First-principles data

DFT (r2SCAN) predicts that ReCrSrO₆ in P312, No. 149 has a magnetic moment per atom of 0.00 μB per atom. rev-vdW-DF2 predicts that BiAs in R3m has a magnetic moment per atom of 0.00 μB per atom. r²SCAN+rVV10 gives NbCd₈Hg₃Se₁₂ in P1, No. 1 a magnetic moment per atom of 0.00 μB per atom. r²SCAN+rVV10 predicts that ZnCu₄Ni₃ in C2/m, No. 12 (remark: the magnetic order is undecided) has a magnetic moment per atom of 0.06 μB per atom.